First-principles data

At the LAK level, PtS$_{2}$Cl$_{2}$ (C2/m, monoclinic) (remark: doubtful) shows an electron effective mass of 0.44 electron masses.